First-principles data

* tetragonal Ir2LaGe2 (P4/nmm, No. 129): r²SCAN, from the Fermi surface mean intraband plasma frequency 3.85 eV
* hexagonal Al3Pd2Eu (P6/mmm, No. 191): r²SCAN, from the Fermi surface mean intraband plasma frequency 3.84 eV
* orthorhombic InNi2Tb2 (Cmmm, No. 65): r²SCAN, from the Fermi surface mean intraband plasma frequency 4.36 eV
* NdLu2Ni9 (R-3m): r²SCAN, from the Fermi surface mean intraband plasma frequency 2.75 eV
* tetragonal RhNb (P4/mmm, No. 123): r²SCAN, from the Fermi surface mean intraband plasma frequency 7.68 eV
* β1-ZnNi (P4/mmm, No. 123): r²SCAN, from the Fermi surface mean intraband plasma frequency 6.48 eV
* triclinic Ni7CoSi8 (P-1, No. 2): r²SCAN, from the Fermi surface mean intraband plasma frequency 3.87 eV
* tetragonal CoGdSi (P4/nmm, No. 129): r²SCAN, from the Fermi surface mean intraband plasma frequency 2.85 eV
* hexagonal Ir3OsLu2 (P63/mmc, No. 194): r²SCAN, from the Fermi surface mean intraband plasma frequency 3.65 eV
* hexagonal AlCuY (P-62m, No. 189): r²SCAN, from the Fermi surface mean intraband plasma frequency 3.83 eV
* triclinic Al13Mn2 (P-1, No. 2): r²SCAN, from the Fermi surface mean intraband plasma frequency 3.25 eV
* δ-Al3Ni2: r²SCAN, from the Fermi surface mean intraband plasma frequency 5.36 eV